Simulation summary

Compound	Space group	Functional	C_abs/V of a small sphere in water (400–700 nm) [μm²/μm³]	C_abs/V of a small sphere in water (700–1350 nm) [μm²/μm³]
tetragonal ordered LaSe0.5S0.5	No. 123	r2SCAN+rVV10	42	14
tetragonal Hf4N5	No. 87	r²SCAN	6.4	21
cubic MgHfIrGa	No. 216	r²SCAN	13	5.4
tetragonal TiNbNi2Si4	No. 99	r²SCAN	12	5.4
hexagonal Ti4CuZnC2	No. 187	r²SCAN	14	7.4
hexagonal Ti3Ir2Sn3	No. 189	r²SCAN	11	3.7
tetragonal BaCrS2	No. 129	r²SCAN	5.7	8.4
orthorhombic Sr2Rh2Cd	No. 71	r²SCAN	18	6.7
tetragonal BaRhInGe	No. 129	r²SCAN	24	6.0
hexagonal V4ZnC2As	No. 187	r²SCAN	16	4.2
MgIn4	P4/mmm	r²SCAN	3.5	0.78
cubic TiAu2Zn	No. 225	r²SCAN	14	7.6
monoclinic Rh3PtGa2	No. 10	r²SCAN	15	4.4
tetragonal SrSc4Au5	No. 123	r²SCAN	27	8.8
orthorhombic CuAg8	No. 71	r²SCAN	50	0.40
tetragonal BaCrCoP2	No. 119	r²SCAN	16	6.1
Sr3Ag2	R-3	r²SCAN	52	6.6
tetragonal TiNiRhSn	No. 119	r²SCAN	9.6	3.5
tetragonal Ti2RuGa2	No. 127	r²SCAN	11	3.4
tetragonal Y2Ru5Ga9	No. 139	r²SCAN	12	3.4
tetragonal YMg8Ag4	No. 139	r²SCAN	20	3.2
orthorhombic Sr6Zn5Ga	No. 65	r²SCAN	36	7.1
orthorhombic La2YPd2AgIn3	No. 38	r²SCAN	17	4.9
tetragonal CoNi2AgN	No. 123	r²SCAN	17	6.9
La8Zn2Al	C2/m	r²SCAN	15	3.8
Cu2Si2As3P	C2	r²SCAN	12	15
orthorhombic CaLaGaGe	No. 38	r²SCAN	14	5.2
tetragonal FePdPtAg	No. 99	r²SCAN	14	4.9
orthorhombic Mg2Pd8As	No. 71	r²SCAN	20	4.7
HfZn3	Cmcm	r²SCAN	15	5.4
HoIr2Si2	I4/mmm	r²SCAN	18	5.3
tetragonal SrPt2P2	No. 129	r²SCAN	24	7.1